Calculated properties

electron-induced dipolar dissociation of gaseous SnF$_{2}$(OH) into SnF$_{2}$⁺ and OH⁻ | ωB97M-V//ωB97X-D3(BJ) (remark: not checked against measurements) | thermodynamic threshold energy at 0 K 10.92 eV
gas-phase DEA channel Ir(SiH$_{3}$)(CO) + e⁻ → Ir(SiH$_{3}$)⁻ + CO | CCSD(T)//ωB97X-D3(BJ) (remark: not checked against measurements) | thermodynamic threshold energy at 0 K 0.47 eV
the gas-phase ion-pair formation e⁻ + InH2(OiPr) → InH(OiPr)⁺ + H⁻ + e⁻ | B2GP-PLYP-D3(BJ)//ωB97X-D3(BJ) (remark: not checked against measurements) | thermodynamic threshold energy at 0 K 9.02 eV
gas-phase ion-pair formation e⁻ + SbH2(OEt) → SbH(OEt)⁺ + H⁻ + e⁻ | ωB97M-V//ωB97X-D3(BJ) (remark: not checked against measurements) | thermodynamic threshold energy at 0 K 9.58 eV
gas-phase dissociative electron attachment e⁻ + TiMeF2 → TiMeF⁻ + F | B2GP-PLYP-D3(BJ)//ωB97X-D3(BJ) (remark: not checked against measurements; spin-contaminated) | thermodynamic threshold energy at 0 K 5.87 eV
the gas-phase ion-pair formation e⁻ + SiH → Si⁺ + H⁻ + e⁻ | CCSD(T)//ωB97X-D3(BJ) (remark: not checked against measurements) | thermodynamic threshold energy at 0 K 10.44 eV
formation of the C$_{2}$H$_{4}$⁺/SnCl$_{2}$⁻ ion pair in electron collisions with free SnCl$_{2}$(C$_{2}$H$_{4}$) molecules | PBE0-D3(BJ)//ωB97X-D3(BJ) (remark: not checked against measurements) | thermodynamic threshold energy at 0 K 8.98 eV
electron-attachment-induced fragmentation of vapor-phase NiHBr into NiBr⁻ and neutral H | PBE0-D3(BJ)//ωB97X-D3(BJ) (remark: not checked against measurements; a ground state's spin is unsure) | thermodynamic threshold energy at 0 K 0.87 eV
gas-phase dissociative ionization e⁻ + GeMeBr2 → GeMeBr⁺ + Br + 2 e⁻ | ωB97M-V//ωB97X-D3(BJ) (remark: not checked against measurements) | thermodynamic threshold energy at 0 K 10.60 eV
gas-phase dissociative ionization e⁻ + Mo(NtBu)2Br2 → Mo(NtBu)Br2⁺ + NtBu + 2 e⁻ | ωB97M-V//ωB97X-D3(BJ) (remark: not checked against measurements; the double hybrid and the other functionals disagree) | thermodynamic threshold energy at 0 K 12.08 eV
the gas-phase dissociative ionization e⁻ + MoOBr4 → MoBr4⁺ + O + 2 e⁻ | PBE0-D3(BJ)//ωB97X-D3(BJ) (remark: not checked against measurements) | thermodynamic threshold energy at 0 K 12.78 eV
gas-phase dissociative electron attachment e⁻ + HfCpMe3 → HfMe3⁻ + Cp | ωB97M-V//ωB97X-D3(BJ) (remark: not checked against measurements) | thermodynamic threshold energy at 0 K 4.38 eV